## OH-terminated m-HfO2(-111) (terminal OH: 2.3 nm⁻², bridging OH: 2.3 nm⁻²), O atom (in C6H19N3OTa; bonded to H and Ta, and to Hf of the surface; donating an H bond to O) of the adsorbed product of the step O-Ta(NMe2)4* + H2O → O-Ta(NMe2)3(OH)* + HNMe2 (earlier: Ta(NMe2)5 binds at O-H and loses NMe2 as HNMe2), adsorbed at an areal density of 0.76/nm²
HSE06 ΔSCF on r2SCAN+rVV10 geometries results
remark: its lab check passed, but had no case like this; the product may have lower forms
BE(O 1s) relative to E_vac of the surface prior to adsorption (single-line experimental calibration): 536.47 eV
binding energy offset of the oxygen 1s photoemission peak from the substrate's own peak: 1.27 eV

## α-cristobalite SiO2(101) slab with single (Q3) silanols at a coverage of 4.9 nm⁻², surface O atom (bonded to H and Si, and to Mg of the adsorbate; level with the adsorbate-free surface's top heavy atom; one of 2 alike) beside the adsorbed product of the step O-Mg(C5H5)* + O3 → O-Mg(C5H5O3)* (earlier: MgCp2 binds at O-H and loses Cp as CpH), adsorbed at an areal density of 0.61/nm²
r2SCAN ΔSCF on r2SCAN+rVV10 geometries results
remark: its lab check passed, but had no case like this; the product may have lower forms
BE(O 1s) relative to E_vac of the surface prior to adsorption (single-line experimental calibration): 539.09 eV
binding energy offset of the oxygen 1s photoemission peak from the substrate's own peak: 1.12 eV
initial-state contribution to the substrate-referenced oxygen 1s binding-energy shift: 0.69 eV
final-state contribution to the O 1s core-level shift relative to the substrate peak: 0.43 eV

## pristine β-Ga2O3(010), surface O atom (bonded to 2 Ga, and to B of the adsorbate; 0.9 Å above the adsorbate-free surface's top heavy atom) beside reacted B2H6 (split into B2H5 (on O) and H (on Ga)), adsorbed at an areal density of 0.73/nm²
r2SCAN ΔSCF on r2SCAN+rVV10 geometries results
remark: its lab check passed, but had no case like this; the surface is metastable, as it has a lower form; other products may be lower
BE(O 1s) relative to E_vac of the surface prior to adsorption (single-line experimental calibration): 537.89 eV
binding energy offset of the oxygen 1s photoemission peak from the substrate's own peak: 1.55 eV
initial-state contribution to the substrate-referenced oxygen 1s binding-energy shift: 1.14 eV
final-state contribution to the O 1s core-level shift relative to the substrate peak: 0.41 eV

## bare Cu(111), O atom (in C6H5CoO; bonded to C) of the adsorbed product of the step CoCp(CO)2 → Co(C5H5)(CO)* + CO*, coverage 1.14 per nm²
r2SCAN ΔSCF on r2SCAN+rVV10 geometries results
remark: its lab check passed, but had no case like this; not fully relaxed in its magnetic state; the product may have lower forms
BE(O 1s) relative to the Fermi edge with single-line experimental calibration: 531.56 eV

## amorphous Al2O3 with a surface OH density of 7.2 nm⁻², surface O atom (bonded to 2 Al, and to Zn of the adsorbate; 2.2 Å below the adsorbate-free surface's top heavy atom) beside the adsorbed product of the step O-H* + ZnEt2 → O-ZnEt* + C2H6, adsorbed at an areal density of 0.90/nm²
PBEsol ΔSCF on r2SCAN+rVV10 geometries results
remark: its lab check passed, but had no case like this; one small patch, and a learned potential made the glass; the surface is metastable, as it has a lower form; the product may have lower forms
BE(O 1s) relative to E_vac of the surface prior to adsorption (single-line experimental calibration): 536.17 eV
binding energy offset of the oxygen 1s photoemission peak from the substrate's own peak: 0.13 eV

## ZrO2(-111) (monoclinic, hydroxylated, bridging OH at 4.5 nm⁻²), surface O atom (bonded to 2 Zr, and to Hf of the adsorbate; 0.4 Å below the adsorbate-free surface's top heavy atom) beside the adsorbed product of the step O-H* + O-Hf(NEtMe)3* → (O)2Hf(NEtMe)2* + HNEtMe (earlier: Hf(NEtMe)4 binds at O-H and loses NEtMe as HNEtMe), adsorbed at an areal density of 0.75/nm²
PBEsol ΔSCF on r2SCAN+rVV10 geometries results
remark: its lab check passed, but had no case like this; the product may have lower forms
BE(O 1s) relative to E_vac of the surface prior to adsorption (single-line experimental calibration): 534.41 eV
binding energy offset of the oxygen 1s photoemission peak from the substrate's own peak: -0.42 eV

## bare Cu2O(111), surface O atom (bonded to Cu, and to C and Ga of the adsorbate; 0.8 Å above the adsorbate-free surface's top heavy atom) beside reacted GaEt3 (split into C4H10Ga (on O) and C2H5CuO (with CuO from the slab, with no bond to the surface)), coverage 0.81 per nm²
r2SCAN ΔSCF on r2SCAN+rVV10 geometries results
remark: its lab check passed, but had no case like this; another termination may be more stable; the surface is metastable, as it has a lower form; includes a rearrangement of the slab; other products may be lower
BE(O 1s) relative to E_vac of the surface prior to adsorption (single-line experimental calibration): 536.10 eV
binding energy offset of the oxygen 1s photoemission peak from the substrate's own peak: 0.37 eV
initial-state contribution to the substrate-referenced oxygen 1s binding-energy shift: -0.69 eV
final-state contribution to the O 1s core-level shift relative to the substrate peak: 1.06 eV

## hydroxylated anatase TiO2(001), with 4.7 terminal OH per nm², surface O atom (bonded to H and 2 Ti; 1.1 Å below the adsorbate-free surface's top heavy atom) beside the adsorbed product of the step O-H* + TiCl4 → O-TiCl3* + HCl, coverage 0.78 per nm²
r2SCAN ΔSCF on r2SCAN+rVV10 geometries results
remark: its lab check passed, but had no case like this; the real surface's full reconstruction is left out; the product may have lower forms
BE(O 1s) relative to E_vac of the surface prior to adsorption (single-line experimental calibration): 536.97 eV
binding energy offset of the oxygen 1s photoemission peak from the substrate's own peak: 1.31 eV
initial-state contribution to the substrate-referenced oxygen 1s binding-energy shift: 0.18 eV
final-state contribution to the O 1s core-level shift relative to the substrate peak: 1.13 eV